| Compound | Symmetry | Theory | Result |
|---|---|---|---|
| Cs2AuI | #166 | hybrid DFT (HSE06) | magnetic moment per atom 0.00 Bohr magnetons per atom |
| La2Mn2O7 | #36 | DFT (r2SCAN) | formation energy -2.87 eV/atom |